Compound  Space group  System  Theory  Remark  Result
MoTiZrO₆  P1  -  PBEsol+DMFT  -  largest long-lived d-shell local moment in the paramagnetic state 1.677 μ_B; instantaneous d-shell moment (maximum over sites) 2.144 μ_B
FeLa₂LiO₆  R-3  -  PBEsol+DMFT  not the ground state  largest long-lived d-shell local moment in the paramagnetic state 2.818 μ_B; instantaneous d-shell moment (maximum over sites) 3.087 μ_B
BiMoO₄  Pnc2  (0 1 0) facet, 5.4 Å thick  PBEsol+DMFT  -  largest long-lived d-shell local moment in the paramagnetic state 0.771 μ_B; instantaneous d-shell moment (maximum over sites) 1.634 μ_B
NbSr₂O₄  I4/mmm  neutral Va_O (next to 1 Nb), 35-atom host supercell  PBEsol+DMFT  -  largest long-lived d-shell local moment in the paramagnetic state 1.023 μ_B; instantaneous d-shell moment (maximum over sites) 1.827 μ_B
1T-vanadium disulfide  P-3m1  -  PBEsol+DMFT  -  largest long-lived d-shell local moment in the paramagnetic state 0.466 μ_B; instantaneous d-shell moment (maximum over sites) 1.854 μ_B
Ni₃Rh₂  -  (001) thin film, t_film ≈ 13 Å, surface ∥ parent {110}_cubic, outermost Ni → Pt  PBEsol+DMFT  -  largest long-lived d-shell local moment in the paramagnetic state 0.249 μ_B; instantaneous d-shell moment (maximum over sites) 1.298 μ_B; mass enhancement m*/m 1.465
Co2PtNi2  I4/mmm  (110) surface, 7.3 Å film  PBEsol+DMFT  -  largest long-lived d-shell local moment in the paramagnetic state 1.554 μ_B; instantaneous d-shell moment (maximum over sites) 1.862 μ_B; mass enhancement m*/m 3.636
hexagonal niobium diboride  -  Br_B, dopant: Br, 25%  PBEsol+DMFT  -  largest long-lived d-shell local moment in the paramagnetic state 0.130 μ_B; instantaneous d-shell moment (maximum over sites) 1.681 μ_B
Al₅Pd₄Mn  P4/mmm  -  PBEsol+DMFT  -  largest long-lived d-shell local moment in the paramagnetic state 1.254 μ_B; instantaneous d-shell moment (maximum over sites) 2.216 μ_B; mass enhancement m*/m 1.858
V6RhGa  Pm-3  neutral Rh vacancy, 32-atom cell  PBEsol+DMFT  -  largest long-lived d-shell local moment in the paramagnetic state 0.329 μ_B; instantaneous d-shell moment (maximum over sites) 1.941 μ_B
MnTa₃Mg₄N₈  R-3m  P_N (next to 3 Mg and 3 Ta), 1-in-16 replacement  PBEsol+DMFT  -  largest long-lived d-shell local moment in the paramagnetic state 4.643 μ_B; instantaneous d-shell moment (maximum over sites) 4.682 μ_B
NbTiSc₂Ge₂  P-4m2  -  PBEsol+DMFT  -  largest long-lived d-shell local moment in the paramagnetic state 0.149 μ_B; instantaneous d-shell moment (maximum over sites) 1.743 μ_B; mass enhancement m*/m 1.063
rhombohedral barium bismuthate  -  Mn_Bi (site 2 of 2), 1-in-6 replacement  PBEsol+DMFT  -  largest long-lived d-shell local moment in the paramagnetic state 3.200 μ_B; instantaneous d-shell moment (maximum over sites) 3.404 μ_B
TiMnIrZn  -  (110) film, about 8 Å thick, with Hf for the outermost Ti  PBEsol+DMFT  -  largest long-lived d-shell local moment in the paramagnetic state 3.198 μ_B; instantaneous d-shell moment (maximum over sites) 3.406 μ_B
Zn₅VHf₆  Cmmm  (0 1 0) facet, 6.9 Å thick  PBEsol+DMFT  -  largest long-lived d-shell local moment in the paramagnetic state 0.318 μ_B; instantaneous d-shell moment (maximum over sites) 1.825 μ_B; mass enhancement m*/m 1.035
VCoS₃  P2₁/m  -  PBEsol+DMFT  -  largest long-lived d-shell local moment in the paramagnetic state 0.476 μ_B; instantaneous d-shell moment (maximum over sites) 1.877 μ_B; mass enhancement m*/m 1.444
TiNb3S6  P6322  V substituting for Ti, 1 in 4  PBEsol+DMFT  -  largest long-lived d-shell local moment in the paramagnetic state 2.157 μ_B; instantaneous d-shell moment (maximum over sites) 2.521 μ_B
γ′-trinickel aluminide  Pm-3m  -  PBEsol+DMFT  -  largest long-lived d-shell local moment in the paramagnetic state 0.148 μ_B; instantaneous d-shell moment (maximum over sites) 0.999 μ_B
SnMnS₄  P2/m  -  PBEsol+DMFT  -  largest long-lived d-shell local moment in the paramagnetic state 3.098 μ_B; instantaneous d-shell moment (maximum over sites) 3.343 μ_B
TiVFeCo  F-43m  neutral Fe vacancy, 32-atom cell  PBEsol+DMFT  -  largest long-lived d-shell local moment in the paramagnetic state 0.821 μ_B; instantaneous d-shell moment (maximum over sites) 2.098 μ_B
Sr2CrTaO6  I4/m  In substituting for Sr, 1 in 8  PBEsol+DMFT  not the ground state  largest long-lived d-shell local moment in the paramagnetic state 2.890 μ_B; instantaneous d-shell moment (maximum over sites) 3.042 μ_B
NiMoSrP₂  I-4m2  (1 0 0) facet, 3.9 Å thick  PBEsol+DMFT  -  largest long-lived d-shell local moment in the paramagnetic state 1.133 μ_B; instantaneous d-shell moment (maximum over sites) 2.052 μ_B
CdAl₅Mn  Ama2  -  PBEsol+DMFT  -  largest long-lived d-shell local moment in the paramagnetic state 0.550 μ_B; instantaneous d-shell moment (maximum over sites) 1.992 μ_B; mass enhancement m*/m 1.314
Al₃MnLa  R-3m  -  PBEsol+DMFT  -  largest long-lived d-shell local moment in the paramagnetic state 0.254 μ_B; instantaneous d-shell moment (maximum over sites) 1.855 μ_B